* ordered GaAs0.25Sb0.75 (010) surface (Cm, no. 8), 4.3 Å thick film: r²SCAN surface energy σ 0.46 J/m2